Computed values

| formula | symmetry | method | result |
|---|---|---|---|
| Al3InO12Sc4 | P-1 | hybrid DFT (HSE06) | avg. distance from In to its 6 NNs 2.115 Å |
| Ge2InO7Y | C2 | DFT (r2SCAN) | avg. distance from In to its 6 NNs 2.171 Å; avg. distance from Y to its 6 NNs 2.286 Å |
| AlInO7Si2 | C2 | hybrid DFT (HSE06) | avg. distance from In to its 6 NNs 2.209 Å; avg. distance from Al to its 6 NNs 1.932 Å |
| Ga2InP3Y6 | C2/m | DFT-PBEsol | avg. distance from In to its 6 NNs 3.107 Å; avg. distance from Ga to its 6 NNs 3.060 Å |
| thortveitite-type indium disilicate | - | hybrid DFT (HSE06) | avg. distance from In to its 6 NNs 2.174 Å |